Computed values

As measured, BiFeO3 (perovskite) has a saturation moment per atom of 0.01 μB (in a saturating field, 5 K, weak ferromagnetism of canted antiferromagnet, epitaxial film, SQUID magnetometry).
Q: What does LDA give for rhombohedral BiFeO3 (space group #161)?
A: The net magnetic moment is 0.0 μB per atom.